DFT results

crystal; symmetry; system; theory; remark; result; expt.
LiC6; P6/mmm; (10-10) surface, 11.2 Å film; WC; -; average DOS within approximately ±0.2 eV of the Fermi level 0.281 states/eV per atom; -
MgGeN₂ (11-20) surface; P3m1, trigonal; 8.0 Å film; PBE+D3; -; E_vac − E_VBM 4.70 eV; -
Ta₃CrTe₃Se₅; -; two-dimensional crystal; PBE; doubtful; E_vac − EF 4.63 eV; -
Sc₅AlN₆; P2/m, monoclinic; -; r2SCAN; -; "lattice parameter along the a axis 5.450 angstrom; lattice parameter b 3.140 angstrom; c-axis lattice parameter 7.690 angstrom; crystallographic density Dx 4.237 g/cm3; mean nearest-neighbour distance 2.197 angstrom; conventional unit-cell parameter β 90.25 °"; -
Mg₂SnSiN₄ (100) surface; I-4, tetragonal; 4.7 Å film; HSE06; -; electron affinity (EA) 3.39 eV; -
Cd5STe4; Cm; -; PBE+D4; -; mean atomic volume 32.9 Å3/atom; -
AlB2-type TaB₂; -; neutral interstitial oxygen atom (Oᵢ), 24-atom cell; optB88-vdW; -; average DOS within approximately ±0.4 eV of the Fermi level 0.280 states/eV per atom; -
VCrSe2; P-3m1; (10-10) surface, 6.3 Å film; vdW-DF-cx; not the ground state; net magnetic moment μ 0.95 μ_B/atom; -
GaAl₂P₃; Imm2, orthorhombic; -; PBEsol; -; mean atomic volume 20.4 Å3/atom; -
NbWS4; P-6m2; -; GFN1-xTB (tight binding); -; average DOS within approximately ±0.4 eV of the Fermi level 0.494 states/eV per atom; -
SnGeSi6; P-42m; neutral Ge vacancy, 32-atom cell, from the pure elements; SCAN; doubtful: it includes the strain energy of another functional's geometry; formation energy 3.27 eV; -
cubic Rb₂SnI₆; -; -; PBEsol; -; E_form -1.09 eV atom⁻¹; -
NiCuAl (110) surface; I4mm, tetragonal; 6.2 Å film; r2SCAN; -; average DOS within approximately ±0.2 eV of the Fermi level 0.401 states/eV per atom; -
LaSbTe (100) surface; P4/nmm, tetragonal; 4.4 Å film; PBEsol; doubtful: it includes the strain energy of another functional's geometry; surface energy σ 0.66 J m-2; -
RuVO₄ (010) surface; Cmmm, orthorhombic; 6.6 Å film; LDA; -; calculated band-gap energy 0.00 eV; -
MoN (10-10) surface; P6₃/mmc, hexagonal; 4.9 Å film; PBEsol; -; surface energy σ 2.20 J m-2; -
Sc₃Al₂N₅ (100) surface; C2/m, monoclinic; 13.9 Å film; r2SCAN; -; calculated minimum direct band gap 1.601 eV; -
GeBi₂Te₄; R-3m, rhombohedral; -; r2SCAN; doubtful: it includes the strain energy of another functional's geometry; E_form -0.18 eV atom⁻¹; formation enthalpy -149.8 kJ/mol (298 K, EMF)
Al₂AsSb (11-20) surface; R3m, rhombohedral; 4.2 Å film; GLLB-SC; -; calculated band-gap energy 3.03 eV; -
Mn₆SnBi; P-6m2, hexagonal; neutral vacancy on the manganese sublattice (VMn) (12-fold site), 24-atom cell, from the pure elements; PET-OMat-S (machine-learned potential); -; formation energy 0.98 eV; -
HfNiSi₂; Pmn2₁, orthorhombic; -; PET-OMat-S (machine-learned potential); -; "VRH shear modulus G 55.03 GPa; Hill Young's modulus EH 146.6 GPa"; -
Pt3Au2Ag; Amm2; (010) surface, 4.2 Å film; PBEsol; -; average DOS within approximately ±0.2 eV of the Fermi level 1.223 states/eV per atom; -
MgCd3Zn2O6; P3m1; -; r2SCAN+D4; -; calculated HOMO-LUMO gap 0.052 eV; -
Ga₄AlP₅ (100) surface; I-4m2, tetragonal; 7.7 Å film; r2SCAN; -; E_vac − E_VBM 5.69 eV; -